- ordered ZnGe0.25Si0.75As2 in P-4: DFT-LDA ΔE_f -0.16 eV/atom
- Ga3NP2 in P3m1: PET-OMat-S (machine-learned potential) atomic volume 17.7 Å³ per atom
- LuN2 in Fm-3m: GGA-PBE atomic volume 13.1 Å³ per atom
- Bi2 Ge1 Te4, two-dimensional crystal, in-plane strain: +2%, biaxial: HSEsol calculated direct band gap 0.804 eV
- Ag1 F6 K1 Sn1 in F-43m: GGA-PBE polycrystalline Poisson's ratio ν (Hill average) 0.394, longitudinal wave velocity of the polycrystalline aggregate 3.576 km/s, speed of sound (shear waves, polycrystal) 1.498 km/s, θ_D from elastic constants 187.5 K
- CrFePtNi in Pmm2: revTPSS calculated band gap 0.00 eV
- α-magnesium dichloride, under biaxial strain of +3% in the (0001) plane, other dimensions fixed: PBE+D3(BJ) low-frequency dielectric constant 5.8
- Hf2 V1 Zr1 in Imm2: GGA-PBE maximum first-shell bond length around hafnium 3.491 Å
- ordered Cs0.5K0.5F in R-3m, same cell size and shape as CsAgF2: GGA-PBE average distance from each atom to its closest neighbor 2.703 Å, average of the 6 shortest interatomic distances from the K site 2.645 Å
- CoNi4Si10 in R-3m, -1% uniaxial strain along [0001]: GGA-PBEsol unit-cell edge length a 3.801 Å, c-axis length 45.99 Å, density 4.974 g/cm^3, average distance from each atom to its closest neighbor 2.296 Å, shortest center-to-vertex distance in the Si coordination polyhedron 2.251 Å, maximum first-shell bond length around silicon 2.680 Å
- Al2 Ga1 In1 N12 Sc8 in P-1: GGA-PBE (remark: without LO-TO splitting) ω_max(Γ) 685 cm-1
- Pt2 Si2 Y1 in P4/nmm: GGA-PBEsol density 10.53 g/cm^3, average distance from each atom to its closest neighbor 2.552 Å, unit-cell edge length a 4.146 Å, c-axis length 9.824 Å, average of the 18 shortest interatomic distances from the Y site 3.248 Å
- Hf2 Li1 O6 Sb1 in I-42m, under an applied pressure of 8 GPa: GGA-PBEsol calculated direct band gap 1.763 eV
- Mo1 Re1 S2 Se2 in P-6m2, uniaxial strain ε = -0.5% along [1-100]: optB88-vdW calculated band gap 0.00 eV
- SnSi11 in P-4m2, +3% biaxial strain in the (001) plane, other dimensions held: HSE06 hybrid DFT calculated direct band gap 0.874 eV
- ordered Cs0.5Rb0.5CrF5 in P2_1: r2SCAN meta-GGA magnetic moment per atom 0.29 μB/atom